Calculated properties

Crystal & Space group & System & Method & Result & experimental value \\
\hline
B27 iron monoboride(001) surface & - & 8.0 Å thick film & BLYP & density of states within about 0.2 eV of the Fermi energy 0.633 states/eV per atom; spin polarisation in the vicinity of the Fermi level -33.05 %; largest local magnetic moment (spin contribution) 2.134 Bohr magnetons & - \\
CoNiSi2(001) surface & P21 & 4.5 Å thick film & r²SCAN & WF 4.77 eV & - \\
GeBi2Te4 & R-3m & ultrathin sheet, 1 layer thick & HSE & electron affinity (EA) 4.09 eV & - \\
B20 NiSi & P213 & (001) surface, 4.5 Å film & r²SCAN & WF 4.82 eV & NiSi (Pnma): work function 4.84 eV (approximate value) \\